Simulation summary

tetragonal GeF2 (germanium difluoride) (space group P42/mnm) by DFT-LDA (remark: doubtful: it includes the strain energy of another functional's geometry) => energy relative to the P212121 structure 144.3 meV/atom
α-quartz silica (space group P3221) by GGA-PBEsol => energy relative to the P212121 structure 1.43 meV/atom